DFT results

Crystal  Symmetry  System  Functional  Remark  Calculated energy gap [eV]
LuNiGa5  P4/mmm  under biaxial strain of +4.5% in the (001) plane, other dimensions fixed  HSE12s  -  0.00
Nb2MnRu3  P4/mmm  -  WC  not the ground state  0.00